[DD-PBE0 on HSE06 geometries] sinoite (disilicon dinitride oxide), defect pair of a nitrogen vacancy defect and fluorine incorporated on the oxygen sublattice, charge -1, spin 1/2, about C1 symmetry, nucleus: O with 2 Si at 1.63 to 1.64 Å, 4.39 Å from the atom with the most spin: isotropic ¹⁷O hyperfine coupling a = -20.1 MHz, axial ¹⁷O hyperfine coupling b (A∥ = a + 2b) = -1.16 MHz, quadrupole coupling eQVzz/h of ¹⁷O = -5.71 MHz, net spin on the atom (in its Voronoi cell) = 0.009 electrons
[r2SCAN on HSE06 geometries] monoclinic hafnium oxide (P2₁/c, #14), nickel incorporated on the hafnium sublattice, charge -1, spin 1/2, about C1 symmetry, nucleus: O with 2 Hf at 2.01 to 2.08 Å and 1 Ni at 2.14 Å, 2.14 Å from the atom with the most spin (remark: the ground state is unsure; in a test radical the isotropic part was over 25% off the all-electron value): isotropic ¹⁷O hyperfine coupling a = -61.3 MHz, axial ¹⁷O hyperfine coupling b (A∥ = a + 2b) = -13.8 MHz